Calculated properties

Formula & Symmetry & Functional & Mean atomic volume [A^3/atom] \\
\hline
SrPbTiSnO$_{6}$ & Pmm2 & MACE-MPA-0 (machine-learned potential) & 13 \\